{"formula": "HgZnSTe", "sg": "R3m", "case": "at 4 GPa", "xc": "PET-MAD-S 1.6 (machine-learned potential)", "wavenumber of the lowest-lying optical phonon at the Brillouin zone centre (negative if imaginary) [cm-1]": 33.40}
{"formula": "Ru3Fe2AlO9", "sg": "Cmmm, orthorhombic", "xc": "PET-OMat-S (machine-learned potential)", "remark": "not the ground state", "wavenumber of the lowest-lying optical phonon at the Brillouin zone centre (negative if imaginary) [cm-1]": -214.6}
{"formula": "chalcopyrite MgSiAs2", "sg": "I-42d", "xc": "DFT (PBE)", "wavenumber of the lowest-lying optical phonon at the Brillouin zone centre (negative if imaginary) [cm-1]": 76.24}
{"formula": "HfSnS4", "sg": "P2/m", "case": "+3% biaxial strain in the (100) plane", "xc": "r2SCAN+rVV10", "wavenumber of the lowest-lying optical phonon at the Brillouin zone centre (negative if imaginary) [cm-1]": 48.12}
{"formula": "t-Te", "case": "uniaxial [1-100] strain of -4.5%", "xc": "PBEsol+D4", "wavenumber of the lowest-lying optical phonon at the Brillouin zone centre (negative if imaginary) [cm-1]": 73.99}
{"formula": "Ti6GaAs", "sg": "P-6m2, hexagonal", "xc": "SevenNet-l3i5 (machine-learned potential)", "wavenumber of the lowest-lying optical phonon at the Brillouin zone centre (negative if imaginary) [cm-1]": 102.3}
{"formula": "Ag3CuNi2Sn2", "sg": "P-4m2", "xc": "SevenNet-0 (machine-learned potential)", "wavenumber of the lowest-lying optical phonon at the Brillouin zone centre (negative if imaginary) [cm-1]": 49.35}
{"formula": "ordered CuGa0.5Al0.5O2", "sg": "C2/m, monoclinic", "xc": "MACE-MPA-0 (machine-learned potential)", "wavenumber of the lowest-lying optical phonon at the Brillouin zone centre (negative if imaginary) [cm-1]": 103.4}
{"formula": "ordered Ga0.625Al0.375Se", "sg": "P3m1, trigonal", "xc": "MACE-MPA-0+D3(BJ) (machine-learned potential)", "wavenumber of the lowest-lying optical phonon at the Brillouin zone centre (negative if imaginary) [cm-1]": 14.98}
{"formula": "Li2HCl", "sg": "R-3m, rhombohedral", "case": "uniaxial [1-100] strain of +3%", "xc": "r2SCAN meta-GGA", "wavenumber of the lowest-lying optical phonon at the Brillouin zone centre (negative if imaginary) [cm-1]": 163.1, "average electronic part of the relative permittivity": 3.121}
{"formula": "Hg7S5Se2", "sg": "R3m", "xc": "PET-OMat-S+D3(BJ) (machine-learned potential)", "wavenumber of the lowest-lying optical phonon at the Brillouin zone centre (negative if imaginary) [cm-1]": 14.96}
{"formula": "ordered Si0.5Ge0.5", "sg": "P-3m1, trigonal", "xc": "PET-OMat-S (machine-learned potential)", "wavenumber of the lowest-lying optical phonon at the Brillouin zone centre (negative if imaginary) [cm-1]": 84.91}